DFT results

r2SCAN gives cubic PdRh3 (Pm-3m) (remark: doubtful: it includes the strain energy of another functional's geometry) a mixing energy relative to Pd and Rh in the Fm-3m structure of 100.8 meV atom⁻¹.